DFT results

crystal; space group; system; measured; method; remark; result
distorted infinite-layer CaFeO₂; -; -; -; HSE06, on the structure from r²SCAN, of the electrons alone, at long wavelengths; -; "double refraction 0.166; refractive index 2.172"
CuPd₃Zn₄; P4/mmm, tetragonal; neutral zinc vacancy, Zn-rich; -; DFT (r2SCAN); -; formation enthalpy 1.3 eV
orthorhombic FeO₃Y; -; (120) slab; -; r²SCAN+U; -; E_surf 1.5 J/m^2
ordered ZnTe₀.₈₇₅Se₀.₁₂₅; F-43m, cubic; -; -; hybrid DFT (HSE06); -; theoretical band gap 1.9 eV
alpha-B₃LaO₆; -; -; density 4.2 g/cm³ (single crystal, X-ray density, X-ray diffraction); DFT (r2SCAN); -; "theoretical density 4.20 g/cm³; formation energy with respect to competing phases 7 meV atom⁻¹; cohesive energy (E_coh) 6.93 eV atom⁻¹"
MoN2; P-6m2; interstitial Li; -; DFT (r2SCAN); may include the filling of a band; "interstitial lithium binding energy -1.26 eV; voltage on addition of one Li atom -1.26 V"
As₄SrTh₃; Pmmm, orthorhombic; (010) slab; -; DFT (r2SCAN); on the ThAs side of (010), next to Th; "energy barrier for CO₂ dissociation from the molecularly adsorbed state (r²SCAN) 1.17 eV; r2SCAN final-state (FS) energy of CO₂ split into neighbouring adsorbates -1.05 eV; ETS(CO₂ dissociation, r²SCAN) -0.73 eV"
Sr2SnSe3F2; Pnma; -; Sr2SnSe3F2 (orthorhombic): band gap 2.24 eV; DD-r²SCANH with spin-orbit coupling; -; theoretical band gap 3.0 eV